First-principles data

| compound | symmetry | theory | result |
|---|---|---|---|
| NbP | I4_1md | PET-OMAD-S (machine-learned potential) | polycrystalline shear modulus in the Voigt-Reuss-Hill approximation 92.67 GPa; polycrystalline Young's modulus (Hill) 236.8 GPa; Γ-point frequency of the computational cell's topmost phonon branch 383.4 cm-1; Poisson's ratio (Hill) 0.278; polycrystalline P-wave velocity 6.752 km s⁻¹; S-wave velocity of the polycrystalline material 3.746 km s⁻¹ |
| Ti4N3 | Cmmm | PET-OMAD-S (machine-learned potential) | polycrystalline shear modulus in the Voigt-Reuss-Hill approximation 105.8 GPa; polycrystalline Young's modulus (Hill) 272.1 GPa; Poisson's ratio (Hill) 0.286; polycrystalline P-wave velocity 8.175 km s⁻¹; S-wave velocity of the polycrystalline material 4.475 km s⁻¹; θD from elastic constants 678.8 K |
| MgCdZnO3 | Imm2 | PET-MAD-S 1.6 (machine-learned potential) | polycrystalline shear modulus in the Voigt-Reuss-Hill approximation 30.40 GPa; polycrystalline Young's modulus (Hill) 84.31 GPa; Poisson's ratio (Hill) 0.387; polycrystalline P-wave velocity 5.590 km s⁻¹; S-wave velocity of the polycrystalline material 2.403 km s⁻¹; θD from elastic constants 342.5 K |
| Ca3BPO3 | P63/mmc | PET-MAD-S 1.6 (machine-learned potential) | polycrystalline shear modulus in the Voigt-Reuss-Hill approximation 49.78 GPa; polycrystalline Young's modulus (Hill) 121.3 GPa; elastic tensor component C11 169.2 GPa; elastic tensor component C12 45.55 GPa; elastic tensor component C13 33.17 GPa; elastic tensor component C33 103.7 GPa |